## reaction cyclo[CH2CH2CHCHCH]* → CpH* + H* on Al-terminated D023-ZrAl3(110)
RPBE//rev-vdW-DF2 results
forward activation barrier from the adsorbed reactant: 1.26 eV

## reaction Al(CH3)2Cl* → Al(CH3)Cl* + CH3* on Al-terminated RuAl(100) precovered with 1.9 dmbd per nm², 1.61 nm² cell, dmbd: 2,3-dimethylbutadiene
optB88-vdW//rev-vdW-DF2 results
remark: the same calculation in rev-vdW-DF2 missed its lab check on clean surfaces' barriers
forward activation barrier from the adsorbed reactant: 0.80 eV
saddle-point energy with respect to the gaseous reactant: -0.84 eV

## reaction Ru(CH2CHCHCH2)(PhEt)* → Ru(cyclo[C(CH2CH2)CHCHCHCHCH])(CH2CHCHCH2)* + H* on Ru(10-15) precovered with 11.8 H per nm², 1.69 nm² cell, PhEt: ethylbenzene
optB88-vdW//rev-vdW-DF2 results
remark: the same calculation in rev-vdW-DF2 missed its lab check on clean surfaces' barriers; an adsorbate's ring lies on the surface, and has nearly left its metal
forward activation barrier from the adsorbed reactant: 1.24 eV

## the reaction Hf(CH3O)(MeCp)2(CH3)* → Hf(CH3O)(MeCp)(CH3)* + (MeCp)* on Si-terminated HfSi(210) (axes b < c < a)
r²SCAN+rVV10//rev-vdW-DF2 results
remark: the same calculation in rev-vdW-DF2 missed its lab check; DFT didn't follow the whole path
forward activation barrier from the adsorbed reactant: 1.06 eV
saddle-point energy with respect to the gaseous reactant: -1.02 eV

## reaction Ir(MeCp)(cod)* → Ir(MeCp)* + cod* on Ir(111) precovered with 5.0 O per nm², 1.61 nm² cell, cod: 1,5-cyclooctadiene
RPBE//rev-vdW-DF2 results
remark: the barrier may be too high, as the path starts above the reactants' lowest state; DFT didn't follow the whole path; the reactant is unbound in this method, so this means little
forward activation barrier from the adsorbed reactant: 3.03 eV

## surface reaction N2O_ads → NO_ads + N_ads on Mo(110) with 2.9 × 10¹⁴ cm⁻² of preadsorbed (CH3)3CN, 1.75 nm² cell
optB88-vdW//rev-vdW-DF2 results
remark: the same calculation in rev-vdW-DF2 missed its lab check on clean surfaces' barriers; an adsorbed state may be short-lived; it may split as it lands
forward activation barrier from the adsorbed reactant: 0.02 eV

## reaction ScCp2Cl* → ScCp2* + Cl* on Al/Sc-terminated Al3Sc(111) precovered with 15.3 Al per nm², 2.03 nm² cell
optB88-vdW//rev-vdW-DF2 results
remark: the same calculation in rev-vdW-DF2 missed its lab check on clean surfaces' barriers; the surface itself rearranges; the layer rearranges into a higher form than its reference, and a lower one may exist; only an estimate, as no saddle converged
forward activation barrier from the adsorbed reactant: 0.77 eV
saddle-point energy with respect to the gaseous reactant: -1.15 eV

## the reaction CHNH* → HCN* + H* on Al-terminated NiAl(100)
RPBE//rev-vdW-DF2 results
forward activation barrier from the adsorbed reactant: 2.05 eV

## *SiFN(CH3)2 → *SiN(CH3)2 + *F on the Co/Si-terminated CoSi2(110) facet
RPBE//rev-vdW-DF2 results
remark: the surface itself rearranges
forward activation barrier from the adsorbed reactant: 0.26 eV

## reaction Cu(cod)* → Cu(cyclo[CH2CH2CHCHCH2CHCHCH])* + H* on Al/Cu-terminated η2-CuAl(001) (axes b < c < a), cod: 1,5-cyclooctadiene
RPBE//rev-vdW-DF2 results
remark: the barrier may be too low, as DFT didn't follow the whole path
forward activation barrier from the adsorbed reactant: 1.06 eV

## surface reaction CH3NH2* → CH2NH2* + H* over θ-CuAl2(101) (Al/Cu termination)
rev-vdW-DF2 results
remark: this method missed its lab check
forward activation barrier from the adsorbed reactant: 1.65 eV
saddle-point energy with respect to the gaseous reactant: 0.59 eV

## the reaction SiH4* → SiH3* + H* on Ni/Si-terminated NiSi(111) precovered with 1.9 Me-amd per nm², 1.54 nm² cell, Me-amd: N,N'-dimethylacetamidinate
optB88-vdW//rev-vdW-DF2 results
remark: the same calculation in rev-vdW-DF2 missed its lab check on clean surfaces' barriers; an adsorbed state may be short-lived; the search may have missed a lower arrangement of the layer
forward activation barrier from the adsorbed reactant: 0.54 eV

## reaction HCl* → Cl* + H* on Si-terminated tetragonal WSi2(112) precovered with 8.0 Cl per nm², 1.24 nm² cell
RPBE//rev-vdW-DF2 results
remark: the surface itself rearranges; the layer rearranges into a lower form than its reference; the layer has a lower arrangement that the search missed; counts from the reactant's rearranged layer; may include a further rebuilding of the surface; the reactant is unbound in this method, so this means little
forward activation barrier from the adsorbed reactant: 0.92 eV

## reaction Rh(EtCp)(chd)* → Rh(cyclo[C(CHCH3)CHCHCHCH])(chd)* + H* on Rh(211) precovered with 7.3 CO per nm², 1.78 nm² cell, chd: 1,3-cyclohexadiene
rev-vdW-DF2 results
remark: this method missed its lab check on clean surfaces' barriers
forward activation barrier from the adsorbed reactant: 0.70 eV
saddle-point energy with respect to the gaseous reactant: -2.01 eV

## decomposition of adsorbed cyclo[C(CH3)(SiI2)CHCHCHCH] into the adsorbates cyclo[C(CH3)(SiI)CHCHCHCH] and I on ScSi(010) terminated by Sc and Si (unit cell with c < a < b)
optB88-vdW//rev-vdW-DF2 results
remark: the same calculation in rev-vdW-DF2 missed its lab check; a pose with a barely broken bond is lower; further bonds break past the saddle
forward activation barrier from the adsorbed reactant: 0.15 eV

## dissociation of adsorbed SiH3Cl into adsorbed SiH3 and adsorbed Cl on the Si-terminated (011) surface of PtSi (b < a < c setting) precovered with 17.7 Pt per nm², 1.58 nm² cell
RPBE//rev-vdW-DF2 results
remark: an adsorbed state may be short-lived; it may split as it lands; the path may rise further; only an estimate, as no saddle converged; further bonds break past the saddle; the reactant is unbound in this method, so this means little
forward activation barrier from the adsorbed reactant: 0.06 eV

## bond scission in SiI2N(CH3)2* to give N(CH3)2* and SiI2* on ZrSi2(021) with Si termination (axis convention c < a < b)
RPBE//rev-vdW-DF2 results
remark: the barrier may be too low, as DFT didn't follow the whole path
forward activation barrier from the adsorbed reactant: 0.35 eV

## the reaction CH3N(CH3)CH(O)CHN(CH3)CH3* → CH3N(CH2)CHCH(O)N(CH3)CH3* + H* on Co(0001)
rev-vdW-DF2 results
remark: this method missed its lab check
forward activation barrier from the adsorbed reactant: 0.77 eV

## conversion of adsorbed Hf(NH2)Cl to adsorbed Hf(HCl)(NH) on the Hf/N-terminated HfN(100) surface
r²SCAN+rVV10//rev-vdW-DF2 results
remark: the same calculation in rev-vdW-DF2 missed its lab check
forward activation barrier from the adsorbed reactant: 3.80 eV

## Ni(cyclo[C(CHCH3)CHCHCHCH])* → Ni* + cyclo[C(CHCH3)CHCHCHCH]* on Al-terminated Ni2Al3(10-11)
r²SCAN+rVV10//rev-vdW-DF2 results
remark: the same calculation in rev-vdW-DF2 missed its lab check; the surface itself rearranges
forward activation barrier from the adsorbed reactant: 1.53 eV

## SiH2I2* → SiHI2* + H* on δ-Ni2Si(100) (axes b < a < c), Ni termination, 22.9 Ni per nm² precoverage, 1.05 nm² cell
rev-vdW-DF2 results
remark: this method missed its lab check on clean surfaces' barriers; it may split as it lands; the saddle is mainly another motion than the bond's breaking; further bonds break past the saddle
forward activation barrier from the adsorbed reactant: 0.05 eV

## reaction SiHCl3* → SiHCl2* + Cl* on Si-terminated TaSi2(10-12) precovered with 7.9 CH3 per nm², 1.53 nm² cell
r²SCAN+rVV10//rev-vdW-DF2 results
remark: the same calculation in rev-vdW-DF2 missed its lab check on clean surfaces' barriers; the surface itself rearranges; the layer has a lower arrangement that the search missed; the barrier may be too high, as the path starts above the reactants' lowest state; the layer rearranges into a higher form than its reference, and a lower one may exist; the barrier may be too low, as DFT didn't follow the whole path
forward activation barrier from the adsorbed reactant: 2.09 eV